Computed values

Calculations on ZnSnN2 in R3m, #160 with PBEsol+D3(BJ) yield an average volume per atom of 13.2 A^3/atom. With PBEsol, we obtain for KC2N2I in C2/m, #12 (+2% uniaxial strain along [010]) an average volume per atom of 25.1 A^3/atom. With r²SCAN, we obtain for Al3B2Sb3As2 in R3m, #160 an E_form of 0.08 eV atom⁻¹. Calculations on ordered Ta0.5Nb0.5N in P-3m1, #164 (-0.75% biaxial strain in the (11-20) plane) with r²SCAN yield a unit-cell parameter a of 2.908 Å, a cell length c of 5.824 Å, a crystal density of 11.67 g/cm³, a mean nearest-neighbour distance of 2.214 Å, a minimum first-shell distance around Nb of 2.244 Å and a largest Nb–ligand distance in the first coordination shell of 2.249 Å. With r²SCAN, we obtain for Ag2Cd2InGa in Pm (+3.6% biaxial strain in the (001) plane, other dimensions held) a mean density of states in a window of roughly ±0.2 eV centred on EF of 0.317 states/eV per atom, an energy difference ΔE with respect to the unstrained lattice of 18.16 meV atom⁻¹ and a mean in-plane stress σ∥ (positive = tensile) of 3.591 GPa. With evGW0@PBEsol, we obtain for Tl5Br4I in C2/m a calculated bandgap of 3.22 eV. Calculations on Pd2Ir3Ni2 in R3m, #160 with PBEsol yield a mean density of states in a window of roughly ±0.2 eV centred on EF of 1.417 states/eV per atom. Calculations on LaCoIrAsP in C222, #21 with PET-OMat-S (machine-learned potential) yield an average volume per atom of 18.0 A^3/atom. With PET-OMat-S (machine-learned potential), we obtain for CsRb2TcO4 in I-4 an average volume per atom of 23.8 A^3/atom. With r²SCAN, we obtain for Sc3AuGa3Ge2 in P-62m a crystal density of 7.024 g/cm³, a mean nearest-neighbour distance of 2.676 Å, a unit-cell parameter a of 6.787 Å, a cell length c of 4.067 Å and an average nearest-neighbor distance at the 9-coordinate Au site of 2.704 Å. Calculations on Mn2Ge in P6_3/mmc, #194 (+2.25% biaxial strain in the (0001) plane) with PBEsol yield an ε⊥ (normal to the (0001) plane) of -0.504 %. Calculations on ReCu2Zn in P4/mmm, #123 with PBEsol yield an average volume per atom of 12.6 A^3/atom.